Calculated properties

## CdPbSeTe (P3m1), (11-20) surface, 4.6 Å film
LAK results
ionization energy: 5.3 eV

## In2PSb (P3m1), (11-20) surface, 4.4 Å film
DFT (PBE) results
ionization energy: 5.2 eV

## ordered W₀.₅Mo₀.₅N (112̄0) (P3m1), 5.8 Å film
DFT (PBEsol) results
ionization energy: 4.2 eV

## YScO3 (P3m1), (11-20) surface, 5.3 Å film
DFT (PBEsol) results
ionization energy: 4.4 eV

## ordered Ga₀.₅Al₀.₅N, slab cut parallel to the (112̄0) plane, about 8 Å thick, with Sc for the outermost Ga
RPBE results
ionization energy: 4.2 eV

## Sn₂GeSeTe₂ (112̄0) (P3m1), 4.3 Å film
WC results
ionization energy: 4.7 eV

## hafnium silicate (010) (Cmmm), 16.4 Å film
DFT (PBE) results
ionization energy: 7.0 eV

## KSbO₂ (001) (C2/c), 9.2 Å film
DFT (PBEsol) results
ionization energy: 4.5 eV